Simulation summary

According to r2SCAN+rVV10, layered hexagonal (held flat) ZnS with Mg on 8.33% of the cation sites (stress-free, one quasi-random Zn44Mg4S48 cell) (remark: not checked against measurements) has a unit-cell edge length a of 3.966 Å and a c-axis lattice parameter of 5.764 Å.

According to LDA, polar orthorhombic (Pca21) ZrO2 with Ge on 6.25% of the cation sites and Ti on 6.25% of the cation sites (zero stress, one Zr28Ge2Ti2O64 special quasirandom structure (SQS)) (remark: not checked against measurements; the polar phase is strongly distorted) has a unit-cell edge length a of 5.218 Å, a cell parameter b of 4.973 Å and a c-axis lattice parameter of 5.007 Å.

At the r2SCAN+rVV10 level, Na-Ga co-doped h-BN-like ZnO (4.17% Na, 4.17% Ga of cation sites), constrained to be planar (zero stress, one Zn44Na2Ga2O48 special quasirandom structure (SQS)) (remark: not checked against measurements) shows a unit-cell edge length a of 3.424 Å and a c-axis lattice parameter of 4.431 Å.

According to r²SCAN, B1-phase AlN with Mg occupying 16.7% and Ge occupying 16.7% of cation sites (zero stress, one Al32Mg8Ge8N48 special quasirandom structure (SQS)) (remark: not checked against measurements) has a unit-cell edge length a of 4.102 Å.

At the r²SCAN level, rock salt Zn0.67Mg0.33O with Ca on 4.17% of the cation sites (stress-free, one quasi-random Zn30Mg16Ca2O48 cell) (remark: not checked against measurements) shows a unit-cell edge length a of 4.270 Å.

According to PBEsol, rock salt Zn0.67Mg0.33O with Y on 12.5% of the cation sites and compensating vacancies on 6.25% of the cation sites (stress-free, one quasi-random Zn23Mg16Y6O48 cell) (remark: not checked against measurements) has a unit-cell edge length a of 4.336 Å.

At the r2SCAN+rVV10 level, Ca-Hf co-doped h-BN-like Al0.75Sc0.25N (8.33% Ca, 8.33% Hf of cation sites), constrained to be planar (zero stress, one Al28Sc12Hf4Ca4N48 special quasirandom structure (SQS)) (remark: not checked against measurements) shows a unit-cell edge length a of 3.490 Å and a c-axis lattice parameter of 4.367 Å.

At the PBEsol level, wurtzite Zn0.67Mg0.33O in which Na replaces 8.33% of the cations and 4.17% of the O sites are left vacant for charge compensation (zero stress, one Zn28Mg16Na4O46 special quasirandom structure (SQS)) (remark: not checked against measurements) shows a unit-cell edge length a of 3.279 Å and a c-axis lattice parameter of 5.200 Å.

At the r2SCAN+rVV10 level, rock salt AlN with Zn on 16.7% of the cation sites and Ge on 16.7% of the cation sites (stress-free, one quasi-random Al32Zn8Ge8N48 cell) (remark: not checked against measurements) shows a unit-cell edge length a of 4.104 Å.

According to LDA, B1-phase AlN with Sr occupying 8.33% and Ge occupying 8.33% of cation sites (zero stress, one Al40Sr4Ge4N48 special quasirandom structure (SQS)) (remark: not checked against measurements) has a unit-cell edge length a of 4.148 Å.

According to PBEsol, rock-salt MgO with 12 Be for Mg in 16 formula units (lowest arrangement found, stress-free, space group C2/m, pseudocubic axes a ≤ b ≤ c) (remark: not checked against measurements; the rock-salt cell is probably only metastable; the structure is a saddle, not a minimum) has a unit-cell edge length a of 3.733 Å, a unit-cell edge length b of 3.733 Å, a c-axis lattice constant of 4.115 Å, a volume per formula unit of 14.34 Å3 and a maximum deviation from 90° of the angles between lattice vectors of 0.5 deg.

According to r²SCAN, Ca-Zr co-doped h-BN-like AlN (8.33% Ca, 8.33% Zr of cation sites), constrained to be planar (in-plane lattice fixed to that of wurtzite (0001) at +2% biaxial strain, one Al40Ca4Zr4N48 special quasirandom structure) (remark: not checked against measurements) has a unit-cell edge length a of 3.275 Å and a c-axis lattice parameter of 4.466 Å.

At the r2SCAN+rVV10 level, BaZrO3 (perovskite, 8 f.u.) with Ga-for-Zr substitution (×1) and interstitial H (×1) (lowest in energy of the configurations tested, no applied stress, space group Pm, referred to pseudocubic axes a ≤ b ≤ c) (remark: not checked against measurements; its symmetry isn't settled) shows a unit-cell edge length a of 4.164 Å, a unit-cell edge length b of 4.179 Å, a c-axis lattice constant of 4.192 Å, a volume per formula unit of 72.95 Å3, an average inter-octahedral bond angle at the shared anions of 175.9 deg and a maximum deviation from 90° of the angles between lattice vectors of 0.5 deg.

According to LDA, polar orthorhombic (Pca21) Hf0.5Zr0.5O2 with Al on 6.25% of the cation sites and P on 6.25% of the cation sites (zero stress, one Hf14Zr14Al2P2O64 special quasirandom structure (SQS)) (remark: not checked against measurements) has a unit-cell edge length a of 5.200 Å, a cell parameter b of 4.962 Å and a c-axis lattice parameter of 5.025 Å.

At the r2SCAN+rVV10 level, Sr5Ti4O13:La,Al (RP structure, 2 La_Sr and 2 Al_Ti per 2 f.u.) (lowest-energy ordering found, relaxed to zero stress, SG P-1, in-plane axes of the ideal Ruddlesden-Popper cell labeled a ≤ b) (remark: not checked against measurements; its symmetry isn't settled) shows a unit-cell edge length a of 3.863 Å, a unit-cell edge length b of 3.863 Å, a c-axis lattice constant of 35.697 Å, a volume per formula unit of 266.41 Å3 and an average inter-octahedral bond angle at the shared anions of 175.6 deg.

According to r²SCAN, Ca-Ti co-doped h-BN-like GaN (8.33% Ca, 8.33% Ti of cation sites), constrained to be planar (in-plane lattice fixed to that of wurtzite (0001) at -2% biaxial strain, one Ga40Ca4Ti4N48 special quasirandom structure) (remark: not checked against measurements) has a unit-cell edge length a of 3.181 Å and a c-axis lattice parameter of 5.366 Å.